Computed values

| Crystal | Space group | Functional | Remark | Enthalpy of formation [eV per atom] |
|---|---|---|---|---|
| GaFeLu2C | #123 | r²SCAN+rVV10 | - | -0.43 |
| AlYI | #164 | PET-OMat-S (machine-learned potential) | doubtful: it includes the strain energy of another functional's geometry | -0.98 |
| GaIn5P5As | #156 | PBEsol | - | -0.21 |
| ordered BeZn0.5Cd2.5S4 | #5 | HSE06 | - | -0.84 |
| AuCu3AgDy | #160 | MACE-MPA-0 (machine-learned potential) | - | -0.31 |
| Ga5In2P7 | #160 | PBEsol | - | -0.32 |
| Hf2N2Se | #164 | r2SCAN | - | -1.96 |
| Fe3Mn2Ge | #194 | r2SCAN | - | -0.03 |
| PdSrBr6 | #148 | r2SCAN | - | -1.16 |
| Sc4BSb2 | #139 | PBEsol | - | -0.79 |
| Fe2La3O7 | #139 | r²SCAN+rVV10 | - | -2.90 |
| Ni5Nb3Ti2 | #123 | HSE06 | - | -0.16 |